First-principles data

Within PBE+D3, the (112̄0) facet of Na₃Li₃Sb₂ [P3m1] (d_slab = 5.1 Å) is found to have an ionisation energy of 2.5 eV.

Cu substituting for Co in TaCo2Al [P4/mmm] (12.5% Cu) was studied in PBEsol, where its DOS within ~0.4 eV of EF equals 0.691 states/eV per atom.